Simulation summary

InGaZnO4 in the amorphous state, O atom (bonded to 1 In, 1 Ga and 2 Zn; 3.91 Å from the defect) at interstitial H (charge -1; as a hydroxyl; nearest metals Ga at 2.2 Å, Zn at 2.3 Å, Ga at 2.7 Å, Ga at 2.7 Å and In at 3.0 Å) by r²SCAN (remark: such values missed their lab check; a learned potential made the glass; metals trap two of the electrons, and in HSE06 such forms are almost never as stable as charge +1) -> quadrupole coupling C_Q of ¹⁷O -2.39 MHz, field-gradient asymmetry η 0.72